First-principles data

| Formula | Case | Method | Work function of the adsorbate-covered surface [eV] |
|---|---|---|---|
| Ru(0001) with 1 ML of H in fcc sites | intact adsorbed Hf(OMe)4, adsorbate coverage of 0.99 per nm² | r2SCAN on r2SCAN+rVV10 geometries | 4.10 |